Relaxed structures from a DFT study of Re on C's site in C (Fd-3m)

They can include metastable forms, forms that only their symmetry keeps from distorting, and reference structures, such as a clean host or a free molecule. Many lattices were held, and may come from another functional. Learned potentials proposed many of the starting structures, and made any amorphous part.

A supercell with the defect (215 C and 1 Re atoms, charge -1), relaxed in r2SCAN:
216
Lattice="0 0 10.6793 0 -10.6793 0 10.6793 0 0" pbc="T T T"
C 4.178 -6.848 0.272
C 2.054 -4.724 0.276
C 0.44 -10.238 0.444
C 4.007 -10.239 0.442
C 7.574 -10.244 0.445
C 2.227 -8.465 0.447
C 5.826 -8.496 0.444
C 9.341 -8.46 0.444
C 0.435 -6.673 0.447
C 7.569 -6.677 0.442
C 5.795 -4.897 0.446
C 9.341 -4.892 0.442
C 0.405 -3.074 0.444
C 4.003 -3.104 0.447
C 7.569 -3.11 0.444
C 2.223 -1.331 0.442
C 5.79 -1.331 0.444
C 9.335 -1.326 0.445
C 6.696 -9.366 1.331
C 10.214 -9.365 1.339
C 3.115 -9.349 1.335
C 4.948 -7.618 1.31
C 8.455 -7.567 1.335
Re 3.118 -5.787 1.332
C 6.679 -5.785 1.335
C 10.23 -5.784 1.335
C 1.282 -3.952 1.311
C 8.454 -4.002 1.335
C 3.115 -2.22 1.335
C 6.695 -2.204 1.339
C 10.213 -2.204 1.331
C 1.332 -0.445 1.335
C 4.897 -0.445 1.335
C 8.455 -0.445 1.335
C 1.283 -7.616 1.358
C 4.946 -3.952 1.358
C 2.223 -10.238 2.227
C 5.79 -10.239 2.225
C 9.335 -10.244 2.225
C 0.405 -8.495 2.226
C 4.003 -8.465 2.222
C 7.569 -8.46 2.225
C 5.795 -6.673 2.222
C 9.341 -6.677 2.227
C 0.434 -4.897 2.223
C 7.569 -4.893 2.227
C 2.227 -3.104 2.223
C 5.825 -3.075 2.226
C 9.34 -3.11 2.225
C 0.44 -1.331 2.225
C 4.007 -1.331 2.227
C 7.574 -1.326 2.225
C 2.054 -6.843 2.396
C 4.174 -4.724 2.396
C 1.326 -9.362 3.124
C 4.895 -9.348 3.115
C 8.452 -9.348 3.117
C 6.678 -7.565 3.115
C 10.217 -7.574 3.124
C 8.454 -5.785 3.117
C 6.692 -3.996 3.124
C 10.231 -4.005 3.115
C 1.335 -2.221 3.115
C 4.904 -2.208 3.124
C 8.457 -2.221 3.117
C 3.115 -0.445 3.117
C 6.678 -0.443 3.117
C 10.231 -0.447 3.117
C 3.092 -7.616 3.167
C 1.282 -5.808 3.168
C 4.946 -5.762 3.167
C 3.138 -3.952 3.168
C 0.44 -10.242 4.009
C 4.006 -10.238 4.01
C 7.564 -10.234 4.006
C 2.224 -8.495 4.045
C 5.784 -8.454 4.004
C 9.337 -8.46 4.009
C 0.405 -6.675 4.045
C 4.003 -6.673 4.015
C 7.569 -6.676 4.01
C 2.227 -4.897 4.016
C 5.825 -4.894 4.045
C 9.34 -4.894 4.01
C 0.446 -3.116 4.004
C 4.006 -3.074 4.045
C 7.572 -3.11 4.009
C 2.224 -1.331 4.01
C 5.79 -1.328 4.009
C 9.345 -1.336 4.006
C 3.111 -9.365 4.915
C 6.674 -9.344 4.894
C 10.231 -9.347 4.897
C 1.326 -7.574 4.912
C 4.895 -7.565 4.898
C 8.452 -7.567 4.899
C 3.115 -5.784 4.899
C 6.695 -5.781 4.915
C 10.213 -5.788 4.916
C 1.335 -4.005 4.898
C 4.904 -3.996 4.912
C 8.457 -4.002 4.898
C 3.119 -2.204 4.915
C 6.677 -2.222 4.897
C 10.235 -2.225 4.894
C 1.332 -0.447 4.899
C 4.897 -0.443 4.898
C 8.454 -0.445 4.896
C 2.225 -10.244 5.794
C 5.786 -10.234 5.784
C 9.344 -10.236 5.785
C 0.44 -8.46 5.792
C 4.006 -8.46 5.788
C 7.564 -8.456 5.784
C 2.223 -6.677 5.788
C 5.79 -6.676 5.788
C 9.335 -6.675 5.794
C 0.44 -4.894 5.789
C 4.007 -4.892 5.788
C 7.574 -4.895 5.794
C 2.224 -3.11 5.789
C 5.79 -3.11 5.792
C 9.345 -3.114 5.784
C 0.444 -1.336 5.784
C 4.005 -1.326 5.794
C 7.566 -1.334 5.785
C 1.332 -9.348 6.677
C 4.897 -9.348 6.672
C 8.454 -9.346 6.675
C 3.115 -7.567 6.675
C 6.679 -7.567 6.672
C 10.23 -7.567 6.677
C 1.332 -5.785 6.675
C 4.897 -5.785 6.675
C 8.455 -5.785 6.675
C 3.115 -4.002 6.675
C 6.678 -4.002 6.677
C 10.231 -4.002 6.672
C 1.332 -2.221 6.672
C 4.897 -2.221 6.677
C 8.454 -2.224 6.675
C 3.115 -0.445 6.675
C 6.676 -0.445 6.675
C 10.233 -0.445 6.675
C 0.444 -10.234 7.565
C 4.005 -10.244 7.555
C 7.566 -10.236 7.563
C 2.224 -8.46 7.56
C 5.79 -8.46 7.557
C 9.345 -8.456 7.565
C 0.44 -6.676 7.561
C 4.007 -6.677 7.56
C 7.574 -6.675 7.555
C 2.223 -4.893 7.561
C 5.79 -4.894 7.56
C 9.335 -4.895 7.555
C 0.44 -3.11 7.557
C 4.006 -3.11 7.561
C 7.564 -3.114 7.565
C 2.225 -1.326 7.555
C 5.786 -1.336 7.565
C 9.344 -1.334 7.563
C 3.119 -9.365 8.433
C 4.904 -7.574 8.437
C 6.696 -5.789 8.433
C 10.214 -5.781 8.434
C 1.326 -3.996 8.437
C 3.111 -2.204 8.434
C 6.678 -9.347 8.451
C 10.235 -9.344 8.455
C 1.335 -7.565 8.451
C 8.457 -7.567 8.451
C 3.115 -5.785 8.45
C 4.895 -4.005 8.451
C 8.452 -4.002 8.451
C 6.674 -2.225 8.455
C 10.231 -2.222 8.452
C 1.332 -0.443 8.451
C 4.897 -0.448 8.45
C 8.454 -0.445 8.453
C 2.224 -10.239 9.339
C 5.79 -10.242 9.339
C 9.345 -10.234 9.343
C 0.446 -8.454 9.345
C 4.006 -8.496 9.303
C 7.572 -8.46 9.339
C 2.227 -6.673 9.334
C 5.826 -6.676 9.303
C 9.341 -6.675 9.339
C 0.405 -4.894 9.304
C 4.003 -4.897 9.334
C 7.569 -4.894 9.339
C 2.224 -3.075 9.304
C 5.784 -3.116 9.345
C 9.337 -3.11 9.339
C 0.44 -1.328 9.339
C 4.006 -1.331 9.339
C 7.564 -1.336 9.343
C 4.904 -9.362 10.225
C 1.335 -9.348 10.234
C 8.457 -9.348 10.232
C 3.14 -7.618 10.181
C 6.692 -7.574 10.225
C 10.231 -7.565 10.234
C 1.283 -5.761 10.183
C 4.948 -5.809 10.181
C 8.455 -5.785 10.232
C 3.091 -3.952 10.183
C 6.678 -4.005 10.234
C 10.217 -3.995 10.225
C 1.326 -2.208 10.225
C 4.895 -2.221 10.234
C 8.452 -2.221 10.232
C 3.115 -0.445 10.232
C 6.679 -0.448 10.232
C 10.23 -0.443 10.232

A supercell with the defect (511 C and 1 Re atoms, charge -1), relaxed in r2SCAN:
512
Lattice="0 0 14.2391 0 -14.2391 0 14.2391 0 0" pbc="T T T"
C 4.178 -6.847 0.272
C 2.053 -4.723 0.274
C 0.442 -13.791 0.444
C 4.006 -13.792 0.444
C 7.568 -13.792 0.444
C 11.121 -13.791 0.445
C 2.224 -12.016 0.444
C 5.788 -12.017 0.444
C 9.348 -12.018 0.445
C 12.901 -12.016 0.444
C 0.439 -10.242 0.445
C 4.008 -10.241 0.442
C 7.58 -10.249 0.444
C 11.122 -10.238 0.444
C 2.227 -8.467 0.446
C 5.828 -8.498 0.443
C 9.347 -8.457 0.444
C 12.897 -8.461 0.445
C 0.433 -6.673 0.447
C 7.572 -6.677 0.442
C 11.123 -6.676 0.444
C 5.797 -4.896 0.446
C 9.346 -4.894 0.444
C 12.897 -4.892 0.442
C 0.402 -3.072 0.443
C 4.003 -3.102 0.446
C 7.572 -3.109 0.444
C 11.122 -3.112 0.444
C 2.222 -1.328 0.442
C 5.791 -1.327 0.444
C 9.347 -1.332 0.444
C 12.889 -1.32 0.444
C 3.115 -12.904 1.335
C 6.677 -12.904 1.335
C 10.234 -12.904 1.335
C 13.791 -12.904 1.335
C 1.332 -11.128 1.335
C 4.897 -11.128 1.334
C 8.462 -11.132 1.334
C 12.006 -11.132 1.336
C 3.115 -9.351 1.335
C 6.699 -9.369 1.331
C 13.77 -9.369 1.339
C 10.234 -9.347 1.335
C 4.949 -7.619 1.311
C 8.459 -7.567 1.334
C 12.01 -7.567 1.335
Re 3.116 -5.785 1.334
C 6.681 -5.785 1.335
C 10.234 -5.785 1.335
C 13.788 -5.785 1.335
C 1.281 -3.95 1.311
C 8.459 -4.002 1.335
C 12.01 -4.002 1.334
C 3.115 -2.218 1.335
C 6.699 -2.2 1.339
C 10.234 -2.222 1.335
C 13.77 -2.2 1.331
C 1.332 -0.441 1.334
C 4.897 -0.441 1.335
C 8.462 -0.437 1.336
C 12.006 -0.437 1.334
C 1.281 -7.618 1.359
C 4.949 -3.95 1.358
C 2.224 -13.792 2.226
C 5.788 -13.791 2.226
C 9.348 -13.791 2.225
C 12.901 -13.792 2.225
C 0.442 -12.017 2.226
C 4.006 -12.016 2.226
C 7.568 -12.016 2.225
C 11.121 -12.018 2.225
C 2.222 -10.241 2.228
C 5.791 -10.242 2.225
C 9.347 -10.238 2.225
C 12.889 -10.249 2.226
C 0.402 -8.497 2.227
C 4.003 -8.467 2.223
C 7.572 -8.461 2.225
C 11.122 -8.457 2.226
C 5.797 -6.673 2.223
C 9.346 -6.676 2.226
C 12.897 -6.677 2.228
C 0.433 -4.896 2.223
C 7.572 -4.892 2.228
C 11.123 -4.894 2.226
C 2.226 -3.102 2.224
C 5.828 -3.072 2.227
C 9.347 -3.112 2.226
C 12.896 -3.109 2.225
C 0.439 -1.327 2.225
C 4.008 -1.328 2.228
C 7.579 -1.32 2.226
C 11.122 -1.332 2.225
C 2.053 -6.846 2.397
C 4.176 -4.723 2.397
C 1.333 -12.905 3.116
C 4.896 -12.904 3.116
C 8.457 -12.903 3.116
C 12.012 -12.905 3.116
C 3.114 -11.128 3.117
C 6.677 -11.128 3.116
C 10.233 -11.127 3.116
C 13.788 -11.132 3.118
C 1.324 -9.365 3.125
C 4.895 -9.35 3.116
C 12.007 -9.351 3.118
C 8.458 -9.347 3.116
C 6.681 -7.565 3.116
C 10.234 -7.566 3.116
C 13.774 -7.575 3.125
C 8.459 -5.784 3.117
C 12.01 -5.785 3.117
C 6.695 -3.994 3.125
C 10.235 -4.003 3.116
C 13.788 -4.004 3.116
C 1.334 -2.219 3.116
C 4.905 -2.204 3.125
C 8.462 -2.218 3.118
C 12.011 -2.222 3.116
C 3.115 -0.441 3.117
C 6.681 -0.437 3.118
C 10.235 -0.443 3.116
C 13.792 -0.442 3.116
C 3.091 -7.618 3.169
C 1.281 -5.808 3.169
C 4.949 -5.761 3.169
C 3.138 -3.95 3.169
C 0.443 -13.793 4.007
C 4.006 -13.791 4.008
C 7.568 -13.791 4.007
C 11.124 -13.794 4.006
C 2.224 -12.017 4.008
C 5.787 -12.016 4.007
C 9.345 -12.014 4.006
C 12.901 -12.018 4.007
C 0.439 -10.246 4.011
C 4.005 -10.242 4.011
C 7.566 -10.235 4.006
C 11.121 -10.238 4.007
C 2.223 -8.498 4.048
C 5.785 -8.454 4.005
C 9.346 -8.457 4.007
C 12.893 -8.461 4.011
C 0.402 -6.676 4.048
C 4.003 -6.673 4.018
C 7.572 -6.675 4.011
C 11.122 -6.676 4.008
C 2.226 -4.896 4.018
C 5.828 -4.893 4.048
C 9.347 -4.894 4.008
C 12.896 -4.894 4.011
C 0.445 -3.115 4.005
C 4.007 -3.072 4.048
C 7.576 -3.109 4.011
C 11.123 -3.113 4.007
C 2.224 -1.327 4.011
C 5.791 -1.324 4.011
C 9.348 -1.332 4.007
C 12.903 -1.334 4.006
C 3.115 -12.904 4.897
C 6.677 -12.903 4.897
C 10.234 -12.904 4.896
C 13.792 -12.906 4.897
C 1.332 -11.132 4.901
C 4.896 -11.128 4.897
C 8.455 -11.125 4.896
C 12.012 -11.127 4.897
C 3.111 -9.369 4.919
C 6.675 -9.345 4.895
C 10.233 -9.347 4.897
C 13.789 -9.349 4.9
C 1.324 -7.575 4.915
C 4.895 -7.565 4.901
C 8.458 -7.566 4.897
C 12.007 -7.567 4.901
C 3.115 -5.785 4.901
C 6.699 -5.781 4.919
C 10.234 -5.785 4.897
C 13.77 -5.789 4.919
C 1.334 -4.004 4.901
C 4.905 -3.994 4.915
C 8.462 -4.002 4.901
C 12.011 -4.003 4.897
C 3.119 -2.2 4.919
C 6.679 -2.22 4.9
C 10.236 -2.223 4.897
C 13.794 -2.225 4.895
C 1.334 -0.442 4.897
C 4.898 -0.437 4.901
C 8.457 -0.443 4.897
C 12.014 -0.445 4.896
C 2.224 -13.792 5.788
C 5.787 -13.791 5.788
C 9.345 -13.793 5.786
C 12.903 -13.795 5.786
C 0.443 -12.018 5.788
C 4.005 -12.016 5.788
C 7.566 -12.014 5.786
C 11.123 -12.015 5.786
C 2.224 -10.249 5.8
C 5.785 -10.235 5.786
C 9.344 -10.235 5.786
C 12.901 -10.237 5.787
C 0.439 -8.461 5.796
C 4.005 -8.461 5.792
C 7.566 -8.455 5.786
C 11.121 -8.457 5.788
C 2.222 -6.677 5.792
C 5.791 -6.675 5.792
C 9.347 -6.675 5.788
C 12.889 -6.675 5.8
C 0.439 -4.894 5.792
C 4.008 -4.892 5.792
C 7.579 -4.894 5.799
C 11.122 -4.894 5.788
C 2.224 -3.109 5.792
C 5.791 -3.109 5.796
C 9.348 -3.113 5.788
C 12.903 -3.114 5.786
C 0.444 -1.334 5.786
C 4.006 -1.32 5.799
C 7.567 -1.332 5.787
C 11.125 -1.334 5.786
C 1.334 -12.905 6.677
C 4.896 -12.903 6.677
C 8.455 -12.904 6.675
C 12.013 -12.905 6.675
C 3.114 -11.132 6.682
C 6.676 -11.125 6.675
C 10.234 -11.125 6.675
C 13.792 -11.127 6.677
C 1.332 -9.351 6.682
C 4.896 -9.347 6.678
C 8.455 -9.346 6.675
C 12.012 -9.346 6.677
C 3.114 -7.567 6.679
C 6.677 -7.566 6.678
C 10.233 -7.566 6.677
C 13.788 -7.568 6.682
C 1.332 -5.785 6.679
C 4.897 -5.784 6.679
C 8.462 -5.784 6.682
C 12.006 -5.786 6.682
C 3.115 -4.002 6.679
C 6.681 -4.002 6.682
C 10.235 -4.003 6.677
C 13.792 -4.003 6.678
C 1.334 -2.222 6.678
C 4.898 -2.218 6.682
C 8.457 -2.223 6.677
C 12.014 -2.224 6.675
C 3.116 -0.437 6.682
C 6.676 -0.443 6.677
C 10.235 -0.444 6.675
C 13.793 -0.445 6.675
C 0.444 -13.794 7.565
C 4.005 -13.791 7.568
C 7.566 -13.793 7.565
C 11.124 -13.794 7.565
C 2.225 -12.018 7.568
C 5.786 -12.014 7.565
C 9.345 -12.015 7.565
C 12.903 -12.015 7.565
C 0.443 -10.238 7.568
C 4.005 -10.238 7.567
C 7.566 -10.235 7.564
C 11.123 -10.236 7.565
C 2.224 -8.457 7.567
C 5.787 -8.457 7.566
C 9.345 -8.456 7.565
C 12.901 -8.457 7.568
C 0.442 -6.676 7.567
C 4.006 -6.676 7.566
C 7.568 -6.675 7.567
C 11.121 -6.675 7.568
C 2.224 -4.894 7.566
C 5.788 -4.894 7.567
C 9.348 -4.894 7.568
C 12.901 -4.894 7.567
C 0.443 -3.113 7.566
C 4.006 -3.112 7.567
C 7.568 -3.113 7.568
C 11.124 -3.114 7.565
C 2.224 -1.332 7.567
C 5.787 -1.332 7.568
C 9.345 -1.334 7.565
C 12.903 -1.334 7.564
C 3.115 -12.904 8.454
C 6.676 -12.904 8.454
C 10.234 -12.904 8.454
C 13.793 -12.904 8.454
C 1.334 -11.127 8.455
C 4.896 -11.127 8.454
C 8.455 -11.125 8.454
C 12.013 -11.125 8.455
C 3.115 -9.347 8.454
C 6.677 -9.347 8.453
C 10.234 -9.346 8.454
C 13.792 -9.347 8.456
C 1.333 -7.566 8.455
C 4.896 -7.566 8.454
C 8.457 -7.566 8.454
C 12.012 -7.566 8.455
C 3.115 -5.785 8.454
C 6.677 -5.785 8.454
C 10.234 -5.785 8.454
C 13.791 -5.785 8.454
C 1.333 -4.003 8.454
C 4.896 -4.003 8.455
C 8.457 -4.003 8.455
C 12.012 -4.003 8.454
C 3.115 -2.222 8.455
C 6.677 -2.223 8.456
C 10.234 -2.224 8.454
C 13.792 -2.223 8.453
C 1.334 -0.443 8.454
C 4.896 -0.443 8.455
C 8.455 -0.444 8.455
C 12.013 -0.444 8.454
C 2.225 -13.791 9.341
C 5.786 -13.794 9.344
C 9.345 -13.794 9.344
C 12.903 -13.793 9.344
C 0.444 -12.014 9.344
C 4.005 -12.018 9.341
C 7.566 -12.015 9.343
C 11.124 -12.015 9.344
C 2.224 -10.238 9.342
C 5.787 -10.238 9.341
C 9.345 -10.236 9.343
C 12.903 -10.235 9.345
C 0.443 -8.457 9.343
C 4.006 -8.457 9.342
C 7.568 -8.457 9.341
C 11.124 -8.456 9.344
C 2.224 -6.676 9.343
C 5.788 -6.676 9.342
C 9.348 -6.675 9.341
C 12.901 -6.675 9.342
C 0.442 -4.894 9.342
C 4.006 -4.894 9.343
C 7.568 -4.894 9.342
C 11.121 -4.894 9.341
C 2.224 -3.112 9.342
C 5.787 -3.113 9.343
C 9.345 -3.114 9.344
C 12.901 -3.113 9.341
C 0.443 -1.332 9.341
C 4.005 -1.332 9.342
C 7.566 -1.334 9.345
C 11.123 -1.334 9.343
C 1.334 -12.903 10.232
C 4.896 -12.905 10.232
C 8.455 -12.905 10.233
C 12.013 -12.904 10.234
C 3.116 -11.132 10.227
C 6.677 -11.127 10.232
C 10.235 -11.125 10.234
C 13.793 -11.125 10.234
C 4.898 -9.351 10.227
C 1.334 -9.347 10.231
C 8.457 -9.346 10.232
C 12.014 -9.346 10.234
C 3.115 -7.567 10.23
C 6.681 -7.568 10.227
C 10.235 -7.566 10.232
C 13.792 -7.566 10.231
C 1.332 -5.784 10.23
C 4.897 -5.785 10.23
C 8.462 -5.786 10.227
C 12.006 -5.784 10.227
C 3.114 -4.002 10.23
C 6.677 -4.003 10.231
C 10.233 -4.003 10.232
C 13.788 -4.002 10.227
C 1.332 -2.218 10.227
C 4.896 -2.222 10.231
C 8.455 -2.224 10.234
C 12.012 -2.223 10.232
C 3.114 -0.437 10.227
C 6.676 -0.445 10.234
C 10.234 -0.444 10.234
C 13.792 -0.443 10.232
C 0.443 -13.791 11.121
C 4.005 -13.792 11.121
C 7.566 -13.795 11.123
C 11.123 -13.793 11.123
C 2.224 -12.016 11.121
C 5.787 -12.018 11.121
C 9.345 -12.015 11.123
C 12.903 -12.014 11.123
C 0.444 -10.235 11.123
C 4.006 -10.249 11.109
C 7.567 -10.237 11.121
C 11.125 -10.235 11.123
C 2.225 -8.461 11.117
C 5.791 -8.461 11.113
C 9.348 -8.457 11.121
C 12.903 -8.455 11.123
C 0.439 -6.675 11.117
C 4.008 -6.677 11.117
C 7.58 -6.675 11.109
C 11.122 -6.675 11.121
C 2.222 -4.892 11.117
C 5.791 -4.894 11.117
C 9.347 -4.894 11.121
C 12.889 -4.894 11.109
C 0.439 -3.109 11.113
C 4.005 -3.109 11.117
C 7.566 -3.114 11.123
C 11.121 -3.113 11.121
C 2.224 -1.32 11.109
C 5.785 -1.334 11.123
C 9.344 -1.334 11.123
C 12.901 -1.332 11.121
C 3.115 -12.904 12.012
C 6.677 -12.906 12.012
C 10.234 -12.904 12.013
C 13.792 -12.903 12.012
C 1.334 -11.128 12.012
C 4.898 -11.132 12.008
C 8.457 -11.127 12.012
C 12.014 -11.125 12.013
C 3.119 -9.369 11.99
C 6.68 -9.349 12.009
C 10.236 -9.347 12.012
C 13.794 -9.345 12.014
C 1.334 -7.565 12.008
C 4.905 -7.575 11.994
C 8.462 -7.568 12.008
C 12.011 -7.566 12.012
C 3.115 -5.785 12.008
C 6.699 -5.789 11.99
C 10.234 -5.785 12.012
C 13.77 -5.781 11.99
C 1.324 -3.994 11.994
C 4.895 -4.004 12.008
C 8.458 -4.003 12.012
C 12.007 -4.002 12.008
C 3.111 -2.2 11.99
C 6.675 -2.225 12.014
C 10.233 -2.223 12.012
C 13.789 -2.22 12.009
C 1.332 -0.437 12.008
C 4.896 -0.442 12.012
C 8.455 -0.445 12.013
C 12.012 -0.443 12.012
C 2.224 -13.792 12.901
C 5.787 -13.793 12.902
C 9.345 -13.794 12.903
C 12.901 -13.791 12.902
C 0.443 -12.016 12.902
C 4.006 -12.017 12.901
C 7.568 -12.018 12.902
C 11.124 -12.014 12.903
C 2.225 -10.242 12.898
C 5.791 -10.246 12.898
C 9.348 -10.238 12.902
C 12.903 -10.235 12.903
C 0.445 -8.454 12.904
C 4.007 -8.498 12.861
C 7.576 -8.461 12.898
C 11.123 -8.457 12.902
C 2.227 -6.673 12.892
C 5.828 -6.676 12.861
C 9.347 -6.676 12.901
C 12.897 -6.675 12.898
C 0.402 -4.893 12.861
C 4.003 -4.896 12.892
C 7.572 -4.894 12.898
C 11.122 -4.894 12.901
C 2.223 -3.072 12.861
C 5.785 -3.115 12.904
C 9.346 -3.113 12.902
C 12.893 -3.109 12.898
C 0.439 -1.324 12.898
C 4.005 -1.327 12.898
C 7.566 -1.334 12.903
C 11.121 -1.332 12.902
C 3.139 -7.619 13.74
C 1.281 -5.761 13.74
C 4.949 -5.809 13.74
C 3.091 -3.95 13.74
C 1.333 -12.904 13.793
C 4.896 -12.905 13.793
C 8.457 -12.905 13.793
C 12.012 -12.903 13.793
C 3.115 -11.129 13.791
C 6.681 -11.132 13.791
C 10.235 -11.127 13.793
C 13.792 -11.128 13.793
C 1.334 -9.35 13.793
C 4.905 -9.365 13.784
C 8.462 -9.351 13.791
C 12.011 -9.347 13.793
C 6.695 -7.575 13.783
C 10.235 -7.566 13.793
C 13.788 -7.565 13.793
C 8.459 -5.785 13.792
C 12.01 -5.784 13.791
C 6.681 -4.004 13.793
C 10.234 -4.003 13.793
C 13.774 -3.994 13.784
C 1.324 -2.204 13.784
C 4.895 -2.219 13.793
C 8.458 -2.222 13.793
C 12.007 -2.218 13.791
C 3.114 -0.441 13.792
C 6.677 -0.442 13.793
C 10.233 -0.443 13.793
C 13.788 -0.437 13.791
